Simulation summary

[Boltzmann equation in r²SCAN] Ga4GeSb2Se (I-42m): coherence fraction κC/(κP + κC) at 300 K from r2SCAN BTE calculations = 1.26 %, κL anisotropy (max/min) at 300 K from the r²SCAN phonon BTE = 1.10, lowest directional κL at 300 K (r2SCAN, phonon BTE) = 8.21 W/m-K, mean ratio of phonon line width to phonon frequency at 300 K (DFT-BTE, r2SCAN) = 0.90 %, direction-averaged lattice contribution to the thermal conductivity at 300 K from Boltzmann transport theory at the r2SCAN level = 8.76 W/m-K
[r²SCAN] Y2AuGa3 intermetallic (P3m1): bulk modulus = 86 GPa
[r²SCAN] MnAl12 (Im-3): maximum atomic magnetic moment μ_max = 2.09 μ_B, spontaneous magnetization = 0.00 T, magnitude of the spin polarisation of the Fermi-level density of states = 0.00 %, energetic preference for ferromagnetism over the lowest-lying alternative ordering = -97 meV per magnetic atom
[r²SCAN] manganese scandium oxide (Mn2ScO6) (P-31m): density = 4.55 g/cc, E_hull (compound itself excluded from the hull) = 69 meV atom⁻¹, cohesive energy = 5.42 eV per atom, total DOS at the Fermi energy = 0.67 per eV per atom